Computed values

compound & space group & theory & result \\
\hline
ScV5Si5 & C2/m & r2SCAN meta-GGA & average Bader charge of Sc 1.47 e; average Bader charge of V 0.81 e; average Bader charge of Si -1.10 e \\
Ru$_{7}$La$_{2}$B$_{8}$ & P4$_{2}$/m, #84 & r2SCAN meta-GGA & average Bader charge of La 1.60 e; average Bader charge of Ru -0.18 e; average Bader charge of B -0.24 e \\
YBO$_{2}$Se & Cmc2$_{1}$, #36 & r2SCAN meta-GGA & average Bader charge of Y 2.14 e; average Bader charge of B 2.43 e; average Bader charge of O -1.61 e; average Bader charge of Se -1.34 e \\
V$_{4}$CrFeO$_{12}$ & C2, #5 & r²SCAN+U & average Bader charge of Fe 1.96 e; average Bader charge of Cr 1.95 e; average Bader charge of V 2.25 e; average Bader charge of O -1.07 e \\